First-principles data

## EtOH adsorbed on amorphous Si2N2O with 1.7 NH2, 3.4 OH and 3.4 NH per nm², coverage 0.85 per nm², intact
RPBE-D3//r²SCAN+rVV10 results
remark: not checked against measurements; one small patch, and a learned potential made the glass; the surface is metastable, as it has a lower form
adsorption energy E$_{ads}$ (negative = exothermic): -0.84 eV

## zircon (ZrSiO$_4$), V$_{O}$, charge -1, spin 1/2, about Cs symmetry, nucleus: Zr with 7 O at 2.11 to 2.29 Å, 3.56 Å from the atom with the most spin
r²SCAN on HSE06 geometries results
remark: hardly checked against measurements for such a metal; much of the isotropic part may be the PAW potential's error; the isotropic part is numerically unsure by about 3 MHz; the orbital term is left out, and may be large; the isotropic part lacks core polarization; in a test radical the isotropic part was over 25% off the all-electron value
isotropic component of the ⁹¹Zr hyperfine tensor: 11.5 MHz

## 2H-tungsten(IV) sulfide in P6$_3$/mmc, H$_{S}$
DFT-HSE06 results
r$_{min}$(H–W), charge state q = +1: 2.06 Å
hydrogen displacement from the lattice site in the +1 charge state: 0.52 Å

## a-In–Ga–Zn–O with cation ratio In:Ga:Zn = 4:1:1, O atom (bonded to 1 In, 1 Ga and 1 Zn at 1.79 to 2.06 Å), defect-free, melt-quenched sample 1
r²SCAN with semicore states results
remark: such values missed their lab check; a learned potential made the glass
¹⁷O quadrupole coupling C_Q (eQV_zz/h): 3.86 MHz

## the gas-phase dissociative electron attachment e⁻ + GaH2(NEtMe) → GaH2⁻ + NEtMe
PBE0-D3(BJ)//ωB97X-D3(BJ) results
remark: not checked against measurements
thermodynamic threshold (T = 0 K): 2.14 eV

## monoclinic hafnium(IV) oxide
DFT-r2SCAN results
nearest-neighbor Hf–O distance: 2.03 Å
Hf–O stretching force constant for the nearest O atom: 7.6 eV/Å²
separation of hafnium from its 2nd nearest neighbouring oxygen atom: 2.04 Å
bond-stretching force constant between hafnium and its 2nd closest oxygen atom: 6.7 eV/Å²
distance from Hf to each of its 3rd to 4th closest O neighbors: 2.13 Å
Hf–O stretching force constant for the 3rd to 4th nearest O atoms: 4.0 eV/Å²

## β-trisilicon tetranitride in P6$_3$/m, Zr$_{Si}$, charge -1, spin 1/2, about Cs symmetry, nucleus: Si with 4 N at 1.65 to 1.75 Å, 3.06 Å from the atom with the most spin, mean of 2 alike
PBEsol on HSE06 geometries results
remark: the isotropic part lacks core polarization
²⁹Si isotropic hyperfine coupling constant: -56.0 MHz
anisotropic part b of the silicon-29 hyperfine interaction (where A∥ = a + 2b): -2.59 MHz

## (101)-oriented α-cristobalite SiO$_2$ with a single-silanol surface concentration of 4.9 × 10¹⁴ cm⁻², N atom (in C7H20HfN3; bonded to 2 C and Hf; one of 2 alike) of the adsorbed product of the step O-Hf(NEtMe)3* + MeNH2 → O-Hf(NHMe)(NEtMe)2* + HNEtMe (earlier: Hf(NEtMe)4 binds at O-H and loses NEtMe as HNEtMe), areal coverage of 0.61 per square nanometer
r²SCAN+rVV10 results
remark: the product may have lower forms
N-C bond length (min): 1.45 Å
longest N–C bond length: 1.46 Å
bond distance R(N–Hf): 2.02 Å
height h above the top non-H atom of the adsorbate-free slab: 2.6 Å

## reaction of adsorbed Al(N(CH$_3$)$_2$)3 with adsorbed CoCl$_2$ to give adsorbed Al(N(CH$_3$)$_2$)3Cl and CoCl on the Al/Co-terminated (110) surface of CoAl
optB88-vdW//rev-vdW-DF2 results
remark: this method puts whole depositions too far uphill; the program warned about an electronic state
reaction energy at infinite separation of the adsorbed species: 0.02 eV

## unbroken, regular Si-O bond in the vicinity of the a-SiO$_2$-on-a-InGaZnO$_4$ interface (model no. 2), 2.1 Å into the amorphous SiO2 from interface 1, total charge 0, reaction: Si-O + H2 → Si-H + H-O
r²SCAN + transition-state theory with a kT/h prefactor results
remark: one path at one site in one model; may include a change elsewhere in the stack; the reactants have a lower arrangement; not checked against measurements
order of magnitude, log10(k/s⁻¹), of the forward rate with zero-point vibrational energy correction at 125 °C: -19.6
order of magnitude, log10(k/s⁻¹), of the forward rate with zero-point vibrational energy correction at 400 °C: -6.1

## zinc-blende GaSb in F-43m, Cu on Ga's site, with the pure elements as reservoirs
r²SCAN+rVV10 with HSE06 band edges results
remark: an unsure finite-size correction; not checked against measurements
formation energy with the Fermi level at midgap: 1.10 eV
q minimizing the formation energy E$_f$(q) at E$_F$ = E$_g$/2 above the VBM: -2 e

## low-density a-InGaZnO$_4$ (ρ = 5.53 g/cm³), In atom (neighbours O at 2.09, 2.10, 2.13, 2.19 and 2.21 Å; H at 2.23 Å; nearest metal Ga at 2.95 Å; 2.23 Å from the defect) at an O vacancy holding two H (charge +1; as two H on metals; the missing O was bonded to 2 In, 1 Ga and 1 Zn; nearest metals Ga at 1.7 Å, Zn at 2.0 Å, In at 2.6 Å, In at 2.9 Å and Ga at 3.1 Å)
LAK on r²SCAN geometries results
remark: a learned potential made the glass; the structure isn't a minimum in HSE06; the isotropic part lacks core polarization; this form is never the stable one in HSE06
A$_{iso}$(¹¹⁵In): -64.2 MHz
A$_{min}$(¹¹⁵In) (hyperfine principal value of smallest magnitude): -52.1 MHz
intermediate-magnitude principal value of the ¹¹⁵In hyperfine tensor: -65.7 MHz
largest-magnitude eigenvalue of the In-115 hyperfine matrix: -75.0 MHz

## GaAs in F-43m, Ca on Ga's site at the coherent twin boundary on (111), a rotation twin, charge -1, relative to its site in the bulk on the polar fault's lower-energy side
PBEsol on rescaled r²SCAN geometries (VASP) results
remark: not checked against measurements; uncertain by about 0.005 eV from the potential step across the fault
site energy at 1.2 Å from the fault center toward the anion face (hexagonal stacking): -0.070 eV
E$_{seg}$ (cubic stacking, 2.0 Å from the fault midplane toward the cation face): -0.095 eV

## amorphous Ga2O3, Ga atom (bonded to 4 O; 3.82 Å from the defect) at interstitial H (charge -1; as a hydroxyl; nearest metals Ga at 2.5 Å, Ga at 2.5 Å, Ga at 2.8 Å, Ga at 3.0 Å and Ga at 3.0 Å)
DFT-r2SCAN results
remark: not checked against measurements; a learned potential made the glass; metals trap two of the electrons, and in HSE06 such forms are almost never as stable as charge +1; includes a lasting rearrangement of the glass; without the cell's charged background, about 0.2 eV higher per unit of positive charge; with the core hole its sign may differ
ΔE$_B$(Ga 1s, initial state) with respect to the pristine-film Ga average: 0.10 eV
initial-state Ga 1s core-level shift (CLS) from the same atom's binding energy in the pristine structure: 0.28 eV

## gas-phase dissociative ionization e⁻ + AuMe(N2) → AuMe + N2⁺ + 2 e⁻
CCSD(T)//ωB97X-D3(BJ) results
remark: not checked against measurements
thermodynamic threshold (T = 0 K): 16.10 eV

## clean C54-type TiSi$_2$(001) in comparison with amorphous SiO$_2$ at a surface OH concentration of 4.1 per nm², initial uptake of (cyclopentadienyl)tris(dimethylamido)hafnium with no inhibitor, gas-phase precursor at a pressure of 10 Pa
transition-state theory on r²SCAN+rVV10 (no better than guessing on published processes) results
remark: this method missed its lab check on sticking probabilities; first steps on ideal surfaces, not a film's selectivity; one patch of a glass that a learned potential made; the limits are for a further step that takes 1 s or no time; the slab has a lower form; this approach missed its lab check on selectivity; uptake on TiSi2(001) may be too high
lower bound on log₁₀(r_TiSi$_2$(001)/r_SiO$_2$) at 350 °C: -1.8
upper estimate of the log10 relative uptake rate, TiSi$_2$ (001) versus SiO$_2$, at 350 °C: 0.0

## gaseous IrCp(py)⁻, doublet, rearranged, anion of: (cyclopentadienyl)(pyridine)iridium
ωB97X-D3(BJ) results
remark: the ion is at best metastable
zero-point energy: 4.639 eV

## HfNCl$_2$ + H → HfNCl + HCl reaction with all species adsorbed on Hf/N-terminated HfN(100)
RPBE//rev-vdW-DF2 results
remark: the program warned about an electronic state; freeing the products takes more than this barrier; a much lower path may exist; only an estimate, as no saddle converged; a reactant or product has no intact minimum
activation barrier with respect to the separately adsorbed reactants: 3.11 eV

## Si(100)-(2×1), with one H on each dimer atom, reaction Si-H* + RuCpEt(CO)2 → Si-RuEt(CO)2* + CpH (RuCpEt(CO)2 = dicarbonyl(cyclopentadienyl)(ethyl)ruthenium), 1.18 nm² cell, gas at 10 Pa
transition-state theory on optB88-vdW//r²SCAN+rVV10 results
remark: r2SCAN+rVV10 missed its lab check on sticking probabilities
Arrhenius activation energy for reaction from the adsorbed state (250 °C): 1.75 eV
common logarithm of the forward reaction rate coefficient (per second, from the adsorbed state) at 250 °C: -3.6
log10 of the reverse rate constant in s⁻¹ at 250 °C: 6.7
log10 of the reaction probability per surface collision at 250 °C: -15.6

## 4H-carborundum, O$_{C}$-V$_{C}$, 4H polytype, charge +1, spin 1/2, on the hexagonal site of C and the quasi-cubic site of C, about Cs symmetry, nucleus: Si with 3 C at 1.87 to 1.91 Å and 1 Si at 2.62 Å, with the most spin, mean of 2 alike
r²SCAN on HSE06 geometries results
remark: the isotropic part lacks core polarization
²⁹Si isotropic hyperfine coupling constant: -236 MHz
anisotropic part b of the silicon-29 hyperfine interaction (where A∥ = a + 2b): -29.3 MHz

## an adlayer of SiH on Ru/Si-terminated CsCl-type RuSi(110), 0.97 nm² cell
rev-vdW-DF2 results
remark: not checked against measurements
mean formation energy per adsorbate at 1.0 per nm², against SiH$_4$(g) and H$_2$(g): -0.48 eV
mean formation energy per adsorbate at 4.1 per nm², against SiH$_4$(g) and H$_2$(g): -0.67 eV
mean formation energy per adsorbate at 8.2 per nm², against SiH$_4$(g) and H$_2$(g): -0.67 eV

## Mg/Sn co-substituted wurtzite GaN with cation-site fractions of 25% Mg and 25% Sn, zero external stress, random alloy modelled by one Ga$_{24}$Mg$_{12}$Sn$_{12}$N$_{48}$ SQS
DFT-HSE06 results
remark: not checked against measurements
κ$_⊥$ (static, perpendicular to c, fixed strain): 9.89
static dielectric constant along c at fixed strain: 11.12

## H_i in a-In-Ga-Zn-O (In:Ga:Zn = 5:1:3), charge -1, H coordinated by 2 In (2.02 Å, 2.03 Å), nearest-neighbour O of H at 2.48 Å
DFT-r2SCAN results
remark: a learned potential made the glass; this method's wavenumbers just missed their lab check
frequency of the highest harmonic H mode: 1046 cm⁻¹
net atomic charge of H from Bader analysis: -0.48 e

## an NbOI2-type monolayer of NbOCl2, at +2% strain along the halogen-bridged axis with the other axis held, uniform polarization reversal at fixed lattice
HSE06 on r²SCAN+rVV10 geometries results
remark: not checked against measurements; not at this method's own saddle
switching barrier: 38.77 meV per 8-atom cell

## the reaction SiF2(CH3)2* → SiF2CH3* + CH3* on Mo(110)
optB88-vdW//rev-vdW-DF2 results
remark: not checked against measurements
reaction energy at infinite separation of the adsorbed species: -0.88 eV

## Cu$_4$KSe$_3$ in P4/mmm, r2SCAN-optimized geometry
DFT-HSE06 results
ρλ along the a axis at constant λ: 24.1 ×10⁻¹⁶ Ω m²
c-axis ρ₀λ figure of merit in the constant-mean-free-path approximation: 115 ×10⁻¹⁶ Ω m²
ρ·λ (constant-MFP model, with ρ taken as 3/Tr σ): 32.7 ×10⁻¹⁶ Ω m²

## rutile SnO2 in P42/mnm, Fe on Sn's site, charge 0, spin 2, about D2h symmetry
DFT-HSE06 results
total net spin on iron atoms: 3.76 electrons
total net spin on oxygen atoms: 0.20 electrons
total net spin on tin atoms: 0.04 electrons

## nickel monosilicide in Pnma, suspended (001)-oriented film, 0.56 nm in thickness,, 8-atomic-layer slab, both surfaces Si-terminated, unrelaxed spacing of 0.59 Å to the subsurface Ni layer, T = 300 K, transport along [100]
RPBE on rescaled r²SCAN geometries results
remark: not checked against measurements; a slightly lower magnetic state may exist
ballistic electrical conductance per unit width with a rigid -0.2 eV shift of the Fermi level: 3.84 G₀/nm
ballistic electrical conductance per unit width with a rigid -0.1 eV shift of the Fermi level: 4.39 G₀/nm
ballistic electrical conductance per unit width with a rigid +0.1 eV shift of the Fermi level: 5.37 G₀/nm
ballistic electrical conductance per unit width with a rigid +0.2 eV shift of the Fermi level: 5.80 G₀/nm

## gaseous HfCl(NH3)⁺, cation of: amminechlorohafnium
ωB97M-V//ωB97X-D3(BJ) results
remark: spin-contaminated
multiplicity of the most stable spin state: 1

## amorphous Ga-Zn oxide (Ga:Zn = 2:1), Zn atom (bonded to 4 O at 1.92 to 2.01 Å), defect-free, quenched sample 2
r²SCAN with semicore states results
remark: such values missed their lab check; a learned potential made the glass
zinc-67 quadrupolar coupling C_Q: 11.0 MHz

## gas-phase reaction [GaH2(vinyl)]2 → 2 GaH2(vinyl)
a collision-limit estimate on ωB97M-V//PBE0-D3(BJ) results
remark: not checked against measurements
common logarithm of an upper bound on the high-pressure-limit rate constant in s⁻¹ at 200 °C: 10.1
common logarithm of an upper bound on the high-pressure-limit rate constant in s⁻¹ at 300 °C: 11.7
common logarithm of an upper bound on the high-pressure-limit rate constant in s⁻¹ at 400 °C: 12.9

## clean monoclinic ZrO$_2$($\bar{1}$11), ordered monolayer of the phosphonic acid C10H6F17O3P (R-PO(OH)2 → RPO3H* + H*, R = 1H,1H,2H,2H-perfluorodecyl, H* on a surface anion), molecules packed at 3.38 per nm², 3 to a cell
optB88-vdW on rev-vdW-DF2 geometries results
remark: this kind of calculation missed its lab check; such changes were mostly too negative; protons moved, so the layer isn't quite the equation's product
work function change upon coating (vacuum level shift, no band bending): 0.47 eV